r2SCAN+rVV10 gives La6Te3SeS2 [C2/m, no. 12] a 5d-projected local density of states at the Fermi level per eV per lanthanum atom of 0.50, a 4f-projected local density of states at the Fermi level per eV per lanthanum atom of 0.11, a 5s-projected local density of states at the Fermi level per eV per tellurium atom of 0.002, a 5p-projected local density of states at the Fermi level per eV per tellurium atom of 0.046, a 4p-projected local density of states at the Fermi level per eV per selenium atom of 0.032 and a 3p-projected local density of states at the Fermi level per eV per sulfur atom of 0.025.
r2SCAN meta-GGA gives YScP [I4/mmm, no. 139] a 4d-projected local density of states at the Fermi level per eV per yttrium atom of 1.35, a 3d-projected local density of states at the Fermi level per eV per scandium atom of 1.27 and a 3p-projected local density of states at the Fermi level per eV per phosphorus atom of 0.077.
r2SCAN+rVV10 gives LaIn2Bi2 [Cmcm, no. 63] a 5d-projected local density of states at the Fermi level per eV per lanthanum atom of 0.31, a 4f-projected local density of states at the Fermi level per eV per lanthanum atom of 0.10, a 5s-projected local density of states at the Fermi level per eV per indium atom of 0.14, a 5p-projected local density of states at the Fermi level per eV per indium atom of 0.25, a 6s-projected local density of states at the Fermi level per eV per bismuth atom of 0.023 and a 6p-projected local density of states at the Fermi level per eV per bismuth atom of 0.36.
r2SCAN meta-GGA gives Y3Ga9Al2 [Immm, no. 71] a 4d-projected local density of states at the Fermi level per eV per yttrium atom of 0.33, a 4s-projected local density of states at the Fermi level per eV per gallium atom of 0.063, a 4p-projected local density of states at the Fermi level per eV per gallium atom of 0.14 and a 3p-projected local density of states at the Fermi level per eV per aluminum atom of 0.12.
r2SCAN meta-GGA gives NbV5Ru4 [P4/mmm, no. 123] a 4d-projected local density of states at the Fermi level per eV per niobium atom of 0.47, a 3d-projected local density of states at the Fermi level per eV per vanadium atom of 1.08 and a 4d-projected local density of states at the Fermi level per eV per ruthenium atom of 0.52.
r2SCAN meta-GGA gives Ba2TaNb4O9 [P4/mmm, no. 123] a 5d-projected local density of states at the Fermi level per eV per barium atom of 0.021, a 5d-projected local density of states at the Fermi level per eV per tantalum atom of 0.40, a 4d-projected local density of states at the Fermi level per eV per niobium atom of 0.36 and a 2p-projected local density of states at the Fermi level per eV per oxygen atom of 0.026.
r2SCAN meta-GGA predicts that LaPtSi [I41md] has a 5d-projected local density of states at the Fermi level per eV per lanthanum atom of 0.65, a 4f-projected local density of states at the Fermi level per eV per lanthanum atom of 0.092, a 5d-projected local density of states at the Fermi level per eV per platinum atom of 0.29 and a 3p-projected local density of states at the Fermi level per eV per silicon atom of 0.68.
r2SCAN meta-GGA predicts that CaAg3Sb2 [Immm] has a 3d-projected local density of states at the Fermi level per eV per calcium atom of 0.15, a 4d-projected local density of states at the Fermi level per eV per silver atom of 0.017, a 5s-projected local density of states at the Fermi level per eV per antimony atom of 0.034 and a 5p-projected local density of states at the Fermi level per eV per antimony atom of 0.13.
r2SCAN meta-GGA predicts that Zn2RhO4 [P4122] has a 3d-projected local density of states at the Fermi level per eV per zinc atom of 0.027, a 4d-projected local density of states at the Fermi level per eV per rhodium atom of 0.57 and a 2p-projected local density of states at the Fermi level per eV per oxygen atom of 0.12.
r2SCAN meta-GGA gives Pt6SnTe2 [I4mm, no. 107] a 5d-projected local density of states at the Fermi level per eV per platinum atom of 0.28, a 5s-projected local density of states at the Fermi level per eV per tin atom of 0.033, a 5p-projected local density of states at the Fermi level per eV per tin atom of 0.13, a 5s-projected local density of states at the Fermi level per eV per tellurium atom of 0.030 and a 5p-projected local density of states at the Fermi level per eV per tellurium atom of 0.38.
r2SCAN meta-GGA gives YRh5Sn2 [Immm] a 4d-projected local density of states at the Fermi level per eV per yttrium atom of 0.23, a 4d-projected local density of states at the Fermi level per eV per rhodium atom of 1.11, a 5s-projected local density of states at the Fermi level per eV per tin atom of 0.050 and a 5p-projected local density of states at the Fermi level per eV per tin atom of 0.26.
r2SCAN meta-GGA gives NpAuGa [P6_3/mmc, no. 194] a 6d-projected local density of states at the Fermi level per eV per neptunium atom of 0.76, a 5f-projected local density of states at the Fermi level per eV per neptunium atom of 0.50, a 5d-projected local density of states at the Fermi level per eV per gold atom of 0.14, a 4s-projected local density of states at the Fermi level per eV per gallium atom of 0.029 and a 4p-projected local density of states at the Fermi level per eV per gallium atom of 0.62.